Computed values

Chromium in an interstitial position in boron nitride (BN) (F-43m) (charge state q = 0) was studied in DFT-PBEsol (remark: from a small supercell, whose images affect the defect strongly; rough, as a distortion around the defect is nearly unstable), where its Cr self-force constant along the softest principal axis equals 57.2 eV/Å², its on-site force constant of Cr along the intermediate principal axis equals 64.3 eV/Å² and its on-site force constant of Cr along the stiffest direction equals 65.0 eV/Å².